Calculated properties

α-cristobalite SiO2(101) surface with 4.9 single silanol groups per nm², band of the torsion of OH bonded to Si (one mode per cell) at the reacting site before the step O-Mo(NMe2)3* → O-MoH(NMe2)2* + MeN=CH2 (earlier: Mo(NMe2)4 binds at O-H and loses NMe2 as HNMe2), 1.6 nm² surface cell by rev-vdW-DF2 (remark: not checked against measurements) => infrared band strength per cell for out-of-plane polarisation 5.7 km/mol